Calculated properties

transition-state theory on r²SCAN+rVV10 run on GeSe₂ with an amorphous structure, one Xe atom, closest guest–host pair Xe···Se at 3.33 Å, in one cell's bottleneck centred 2.23 Å from the nearest atom of the glass without the guest (remark: not checked against measurements; a learned potential made the glass; what the saddle joins is unconfirmed; counted from a lower form of the glass; the top is approximate, as no saddle converged; uncertain by an order of magnitude or more; a real film may be far more permeable) finished: log10 of that cell's dilute-gas permeability in mol/(m s Pa) at 25 °C = -42.6, log10 of that cell's dilute-gas permeability in mol/(m s Pa) at 200 °C = -32.1, log10 of that cell's dilute-gas permeability in mol/(m s Pa) at 400 °C = -26.8